Calculated properties

SevenNet-0+D3(BJ) (machine-learned potential) gives CaAgF4 in I41/a an elastic constant C44 of 13.63 GPa, a Poisson's ratio (Hill average) of 0.368, a longitudinal speed of sound in a polycrystal of 4.181 km/s, a transverse speed of sound in a polycrystal of 1.912 km/s and an elastic Debye temperature of 265.2 K.

MACE-MPA-0 (machine-learned potential) predicts that FeMnCaSi₂ in I4̄m2, tetragonal has an elastic constant C44 of 64.55 GPa and a Poisson's ratio (Hill average) of 0.248.

SevenNet-l3i5 (machine-learned potential) gives InAu₂Ca in P6₃/mmc, hexagonal an elastic constant C44 of 20.32 GPa, a Poisson's ratio (Hill average) of 0.367, a longitudinal speed of sound in a polycrystal of 3.010 km/s, a transverse speed of sound in a polycrystal of 1.381 km/s and an elastic Debye temperature of 162.7 K.

PET-OMat-S (machine-learned potential) predicts that Hf2Se3 in R-3 has an elastic constant C44 of 49.42 GPa and a Poisson's ratio (Hill average) of 0.283.

MACE-MPA-0 (machine-learned potential) predicts that In₃Sc₂Sr in P4/mmm, tetragonal has an elastic constant C44 of 36.34 GPa and a Poisson's ratio (Hill average) of 0.327.

PET-OMAD-S (machine-learned potential) predicts that Na2HgSnSe4 in I-4 has an elastic constant C44 of 10.70 GPa, a Poisson's ratio (Hill average) of 0.396, a longitudinal speed of sound in a polycrystal of 2.583 km/s, a transverse speed of sound in a polycrystal of 1.072 km/s and an elastic Debye temperature of 115.7 K.

SevenNet-0 (machine-learned potential) predicts that Al₅Pd₄Mn in P4/mmm, tetragonal has an elastic constant C44 of 54.54 GPa, a Poisson's ratio (Hill average) of 0.394, a longitudinal speed of sound in a polycrystal of 4.976 km/s, a transverse speed of sound in a polycrystal of 2.083 km/s and an elastic Debye temperature of 288.9 K.

MACE-MPA-0 (machine-learned potential) predicts that Pt₃MnSb₈ in R3̄, rhombohedral (remark: not the ground state) has an elastic constant C44 of 45.49 GPa, a Poisson's ratio (Hill average) of 0.244, a longitudinal speed of sound in a polycrystal of 3.551 km/s, a transverse speed of sound in a polycrystal of 2.067 km/s and an elastic Debye temperature of 239.8 K.